Formula & Space group & Functional & Remark & Net magnetic moment [μB per atom] \\
\hline
Ba2CuNiN2 & P-1 & r2SCAN & - & 0.05 \\
RuGe (ruthenium germanide) & Pm$\bar{3}$m & r2SCAN & - & 0.00 \\
Nd$_2$O$_2$(CO$_3$) & Cmcm & r2SCAN & 4f moments left out & 0.00 \\
half-Heusler TiNiSn & F$\bar{4}$3m & r²SCAN+rVV10 & - & 0.00 \\
Hf2CS MAX phase & P63/mmc & r²SCAN+rVV10 & - & 0.00 \\
ordered Ba$_{0.5}$Ca$_{0.5}$MgSi & P4/nmm & PBE & - & 0.00 \\
KZr$_2$Se$_4$ (potassium zirconium selenide) & P2/m & PBE & - & 0.00 \\
intermetallic YThRu$_2$ & Pm$\bar{3}$m & r²SCAN+rVV10 & - & 0.00 \\
AcTaO$_4$ (actinium tantalum oxide) & Cmc2$_1$ & r²SCAN+rVV10 & - & 0.00 \\
intermetallic Ca$_6$RuPt$_2$ & P$\bar{6}$2m & r2SCAN & - & 0.00 \\
TaVO5 & C2/c & r²SCAN+rVV10 & - & 0.00 \\
rhombohedral CsPbF$_3$ & - & r2SCAN & - & 0.00 \\
LiZnGa9TeO18 & P3 & r2SCAN & - & 0.00 \\
Rb$_2$LiYCl$_6$ (rubidium lithium yttrium chloride) & I4/m & r²SCAN+rVV10 & - & 0.00 \\
PdP2Br2 & P21/c & r2SCAN & - & 0.00 \\
intermetallic Co$_2$Al$_9$ & P2$_1$/c & r2SCAN & - & 0.00 \\
K$_3$TaS$_4$ (potassium tantalum sulfide) & Pnma & r²SCAN+rVV10 & - & 0.00 \\
CrVO4-type FeVO$_4$ & - & r²SCAN+U & - & 0.00 \\
MgHfN$_2$ (magnesium hafnium nitride) & R$\bar{3}$m & r2SCAN & - & 0.00 \\
intermetallic La$_2$Cu$_2$Pb & P4/mbm & r2SCAN & - & 0.00 \\
CuZrTe2 & P-3m1 & r²SCAN+rVV10 & - & 0.00 \\
Ba$_3$Ca$_2$ThSi$_3$ (barium calcium thorium silicide) & P4/nmm & PBE & - & 0.00 \\
EuRu$_2$CP & Cmcm & r2SCAN & - & 0.00 \\
RbAuCl3 & C2/m & HSE06 & - & 0.00 \\